Compound & Symmetry & Theory & Remark & Volume per atom [Å³ per atom] \\
\hline
AgCu4Ni3 & Pmm2, no. 25 & EAM (force field) & - & 12.4 \\
GaIr2U2 & P4/mbm, no. 127 & PBEsol & - & 19.1 \\
AlPd2Sc4 & R-3m, no. 166 & MS-B86bl & - & 20.4 \\
La2Co3RhPt6 & C2/m & r2SCAN & not the ground state & 17.7 \\
IrRhTa6 & Pm-3, no. 200 & PBEsol & - & 16.7 \\
Hf3N3Zr & R3m, no. 160 & r2SCAN & - & 13.4 \\
Al2SrTe4 & I422, no. 97 & r2SCAN & - & 33.9 \\
Hf4Te3SH4Br4 & R3m & r²SCAN+D3(BJ) & - & 20.1 \\
Li3TaNb2Co3Al3 & Cc & r²SCAN+rVV10 & - & 13.3 \\
Zr2VSe6 & R-3 & LDA & - & 21.7 \\
C3CdHg2N6 & C2/m, no. 12 & PBEsol & - & 13.7 \\
PrTlTe2 & R-3m & PET-OMat-S (machine-learned potential) & - & 37.6 \\
HfSe4Te & P2/m, no. 10 & PET-OMAD-S+D3(BJ) (machine-learned potential) & - & 24.0 \\
InPt2Y & P21/m, no. 11 & PBEsol & - & 19.7 \\
Ni4Pt5 & C2/m, no. 12 & r²SCAN+rVV10 & - & 13.3 \\
Ag2NiGaF8 & Cmmm & PBEsol & - & 13.4 \\